| compound | symmetry | system | theory | remark | result |
|---|---|---|---|---|---|
| ZnAu2Ni | #47 | - | MACE-MPA-0 (machine-learned potential) | - | E_f -0.07 eV atom⁻¹ |
| SnGe5N8 | #216 | - | LDA | - | volume 10.2 Å³ per atom |
| BiIn2Se | #166 | with the lattice vectors of In2BiTe | OFR2 | - | density of electronic states g(E) within roughly 0.2 eV on either side of the Fermi level 0.436 states/eV per atom; ⟨vF⟩ 8.026 10⁵ m/s |
| CuLuSi | #186 | - | r2SCAN+SOC | - | density of electronic states g(E) within roughly 0.2 eV on either side of the Fermi level 0.180 states/eV per atom |
| Mn2B2Si | #65 | - | SCAN+rVV10 | doubtful: the cell isn't fully relaxed | volume 8.3 Å³ per atom |
| Cu3NiZr4 | #123 | - | HSE06 | - | computed bandgap energy 0.00 eV |
| Sc2AsPSe8 | #5 | - | r2SCAN+D3(BJ) | doubtful | electron effective mass m* 0.75 mₑ |
| AlGa3N3As | Cm | - | r2SCAN | without LO-TO splitting | highest phonon wavenumber at q = 0 (without LO–TO splitting) 628 cm^-1 |
| ZnCdSe2 | #31 | - | PBEsol | without LO-TO splitting | highest phonon wavenumber at q = 0 (without LO–TO splitting) 213 cm^-1 |
| KNbO3 | P4mm | -4.5% uniaxial strain along [001] | DD-RSH-CAM | - | computed bandgap energy 3.64 eV |
| In2HgSrGe | #107 | -2.4% (110) biaxial strain, out-of-plane dimension fixed | mBEEF | - | computed bandgap energy 0.00 eV |
| Th2NAsO | #156 | under biaxial strain of +1% in the (0001) plane | PBE0 | - | computed smallest direct gap 2.493 eV |
| InScN2 | #156 | - | PET-OMat-S (machine-learned potential) | - | elastic constant C44 48.79 GPa; Hill-averaged Poisson ratio 0.327; longitudinal acoustic velocity (polycrystalline average) 6.179 km s⁻¹; shear sound speed (polycrystalline) 3.134 km s⁻¹; Debye temperature (elastic) 421.5 K |
| Zn4BeS5 | #119 | under biaxial strain of +1.2% in the (001) plane | PBEsol | - | lowest ω_opt(Γ) (< 0 if imaginary) 71.98 cm^-1; mean electronic dielectric constant ε∞ 5.950; directionally averaged long-wavelength refractive index 2.439; birefringence (ne − no) -0.009 |
| RhSrF6 | #148 | with the lattice vectors of CaRhF6 | PBEsol | - | density of electronic states g(E) within roughly 0.2 eV on either side of the Fermi level 0.937 states/eV per atom; spin polarization P close to the Fermi level -98.44 %; largest atomic spin magnetic moment 0.588 μB |
| GeTe | Cmcm | - | rev-vdW-DF2 | - | density of electronic states g(E) within roughly 0.2 eV on either side of the Fermi level 0.260 states/eV per atom; ⟨vF⟩ 4.796 10⁵ m/s |